{"formula": "Ga2 Hf5 N3", "sg": "R-3m, rhombohedral", "case": "Va_Hf^{0} (site 3 of 3), 40-atom cell", "xc": "r2SCAN+SOC", "DOS near EF (about ±0.4 eV) [states/eV per atom]": 0.322}
{"formula": "BaCaPt", "sg": "P4/nmm", "case": "(100) surface, 4.7 Å film", "xc": "HSE06 hybrid DFT", "theoretical energy gap [eV]": 0.00}
{"formula": "ordered Ge0.5Si6.5C", "sg": "Cm, monoclinic", "case": "C_Si^{0} (site 6 of 10), 32-atom cell", "xc": "DFT (PBEsol)", "DOS near EF (about ±0.4 eV) [states/eV per atom]": 0.141}
{"formula": "I3 Zr1", "sg": "P-31m, trigonal", "case": "N_i^{0}, 24-atom cell", "xc": "r2SCAN+D3(BJ)", "theoretical max. energy gap near EF [eV]": 0.508, "theoretical occupied-unoccupied gap [eV]": 0.508}
{"formula": "P1 Ta2", "sg": "I4/mcm, tetragonal", "xc": "r2SCAN meta-GGA", "volume [Å3/atom]": 15.5}
{"formula": "ordered Hg0.4Zn0.6Se0.6Te0.4", "sg": "Cm, monoclinic", "xc": "r2SCAN meta-GGA", "cell length a [angstrom]": 14.18, "b lattice parameter [angstrom]": 4.255, "unit cell dimension c [angstrom]": 10.46}
{"formula": "TlSe-type KInS2", "sg": "I4/mcm, tetragonal", "case": "K_i^{0}, 32-atom cell, from the pure elements", "xc": "r2SCAN+rVV10", "ΔEf [eV]": 2.44}
{"formula": "(010)-oriented Cd1 Hg2 Se1 Te2 surface", "sg": "Cmc21, orthorhombic", "case": "11.7 Å film", "xc": "HSE06 hybrid DFT", "theoretical energy gap [eV]": 1.32}